Computed values

According to DFT-PBEsol, the (11$\bar{2}$0) surface plane of magnesium zirconium antimonide MgZrSb$_{2}$ (No. 166) (4.0 Å thick film) has an E$_{vac}$ − E$_{CBM}$ of 4.22 eV. According to DFT-PBE, the (11-20) surface of Pb4SnSeTe4 (R3m) (9.1 Å film) has an E$_{vac}$ − E$_{CBM}$ of 3.84 eV. In experiments on ZrO2 (phase not stated), the electron affinity is 2.4 eV. According to DFT-PBE, a (100)-oriented tetragonal zirconia surface (3.6 Å thick film) has an E$_{vac}$ − E$_{CBM}$ of 2.65 eV. At the HSE06@PBE level, a (110)-oriented LiN$_{3}$Si$_{2}$ surface (No. 36) (13.8 Å thick film) shows an E$_{vac}$ − E$_{CBM}$ of 1.41 eV.